Simulation summary

DFT (PBE) gives neutral antisite molybdenum on the aluminum sublattice (next to 9 Al and 3 Nb) in rhombohedral NbMoAl10 (#148) (calculated in a cell of 48 atoms) an average outward displacement of the defect's nearest neighbors of -0.019 Å and a greatest distance moved by any host atom of 0.060 Å.

r2SCAN+rVV10 predicts that a two-dimensional structure of brucite-type CdH2O2 (3-layer) has an electron affinity of 2.10 eV.

DFT (PBEsol) gives the (1 1 1) surface of fluorite-type CoSi2 (#225) (18.4 Å thick film) an E_surf of 1.73 J/m².

PBE+D3(BJ) gives orthorhombic Ga3PAs2 (#44) a computed largest gap near EF of 0.860 eV and a computed occupied-unoccupied gap of 0.860 eV.

DFT (PBE) gives the (0 0 1) surface of CsGaS2-mC16 (16.6 Å thick film) an ionization potential (IP) of 5.25 eV.

HSEsol predicts that the (11-20) surface of hexagonal MgZnNF (#187) (3.5 Å thick film) has an ionization potential (IP) of 6.02 eV.

r2SCAN+SOC gives hafnium substituting for zirconium in cubic Zr3TaC4 (#221) (1 out of 12) an electronic density of states near the Fermi level (within about 0.4 eV) of 0.214 states/eV per atom.

DFT (PBEsol) predicts that a two-dimensional structure of hexagonal NbS2 (#186) (4-layer) has an electron work function of 5.40 eV.

DFT (PBE) predicts that carbon substituting for nitrogen (next to 1 Ge and 2 Si) in hexagonal ordered Ge1.5Si1.5N4 (#174) (12.5% C doping) has a cell spin magnetic moment of 1 μB and a maximum local spin moment of 0.864 μB.

HSE06@PBE gives the (1 1 0) surface of tetragonal ordered Ge0.5Si0.5O2 (#109) (8.7 Å thick film) an ionization potential (IP) of 9.80 eV.

DFT (LDA) predicts that the (11-20) surface of trigonal MgHgZnS3 (#156) (7.9 Å thick film) (remark: doubtful: it includes the strain energy of another functional's geometry) has an E_surf of 0.49 J/m².

PET-OMat-S (machine-learned potential) gives cubic SrPbNiWO6 (#216) a Debye temperature from elastic constants of 397.1 K.

DFT (PBE) predicts that the (0 1 0) surface of orthorhombic TiNb2CN2 (#44) (6.5 Å thick film) has an electron work function of 3.16 eV.

DFT (LDA) gives the (0 1 0) surface of orthorhombic TaTiSi2 (#65) (11.1 Å thick film) an electronic density of states near the Fermi level (within about 0.2 eV) of 0.595 states/eV per atom.

rev-vdW-DF2 gives trigonal WSeTe (#164) a cell length a of 3.423 Å, a lattice constant c of 27.26 Å, a theoretical density of 9.372 g/cm³, an average nearest-neighbor distance of 2.618 Å and a mean interlayer d-spacing of 6.815 Å.

DFT (PBEsol) predicts that neutral antisite tellurium on the germanium sublattice in a sheet of GeSb2Te4 (calculated in a cell of 28 atoms) (remark: doubtful) has an ionization potential (IP) of 4.46 eV.